r²SCAN run on HfTi2N2 (Immm) finished: unit-cell parameter a = 3.116 Å, unit-cell parameter b = 4.108 Å, unit-cell parameter c = 9.612 Å, theoretical density = 8.159 g/cc, mean NN distance = 2.098 Å, minimum interatomic distance = 2.067 Å
r²SCAN run on L21 HfCu2Al, point defect Au(Cu), substituted fraction x = 1/16 finished: unit-cell parameter a = 6.190 Å, mean dopant–neighbour distance over the 8 closest atoms = 2.747 Å, atomic volume change ΔΩ/Ω0 = 1.481 %
r²SCAN run on YNi4As2 (P42/mnm) finished: unit-cell parameter a = 7.213 Å, unit-cell parameter c = 3.732 Å
r²SCAN run on ScInAlN3 (P3m1), point defect Hg(In) (site 1 of 2), substituted fraction x = 1/6 finished: unit-cell parameter a = 3.385 Å, unit-cell parameter c = 16.37 Å, mean dopant–neighbour distance over the 4 closest atoms = 2.251 Å, atomic volume change ΔΩ/Ω0 = 0.534 %